With hybrid DFT (HSE06), we obtain for rhombohedral Na2TlTbCl6 (sodium thallium terbium chloride) (R3) (remark: 4f levels left out) a calculated min. direct gap of 5.48 eV.
Calculations on Cu2Pt3O8 (P-1) with DFT (r2SCAN) yield a calculated min. direct gap of 0.60 eV and a calculated electronic band gap E_g with SOC included of 0.53 eV.
Calculations on trigonal CsTbSnI6 (cesium terbium tin iodide) (P312) with hybrid DFT (HSE06) (remark: 4f levels left out) yield a calculated min. direct gap of 3.43 eV, a calculated electronic band gap E_g with SOC included of 3.18 eV and a calculated min. direct gap (incl. SOC) of 3.18 eV.
With hybrid DFT (HSE06), we obtain for cubic NdMgNi4H7 (neodymium magnesium nickel hydride) (F-43m) (remark: 4f levels left out) a calculated min. direct gap of 0.72 eV.